Simulation summary

Formula; System; Method; Remark; Total cross section for ionization by electron impact at 10 eV [Å²]; Total cross section for ionization by electron impact at 12 eV [Å²]; Total cross section for ionization by electron impact at 15 eV [Å²]; Total cross section for ionization by electron impact at 20 eV [Å²]; Total cross section for ionization by electron impact at 30 eV [Å²]; Total cross section for ionization by electron impact at 50 eV [Å²]
gaseous SeMe(NHtBu); name: (tert-butylamido)(methyl)selenium; binary-encounter-Bethe (BEB) theory on Hartree-Fock orbitals with an ωB97M-V threshold; not checked against measurements; 0.548; 1.34; 3.06; 7.39; 13.7; 18.9
gaseous Mn(OH)(hfac); name: (hexafluoroacetylacetonato)(hydroxo)manganese; binary-encounter-Bethe (BEB) theory on G0W0 levels//ωB97X-D3(BJ); not checked against measurements; 0.000448; 0.351; 1.43; 4.69; 11.5; 19.0